DFT results

| Formula | Case | Method | Remark | ΔE_vac (adsorbate-covered minus adsorbate-free surface) [eV] |
|---|---|---|---|---|
| clean wurtzite ZnO(10-10) | reacted HCl (split into Cl (on Zn) and H (on O)), θ = 0.75 nm⁻² | r²SCAN on r²SCAN+rVV10 geometries | other products may be lower | 0.10 |
| bare zinc-blende ZnS(110) | reacted HBr (split into Br (on Zn) and H (on S)), θ = 0.82 nm⁻² | r²SCAN on r²SCAN+rVV10 geometries | other products may be lower | 0.31 |
| clean α-Al2O3(0001) surface | intact adsorbed H2Se, θ = 0.73 nm⁻² | r²SCAN on r²SCAN+rVV10 geometries | at best metastable, as a reacted form is lower | -0.28 |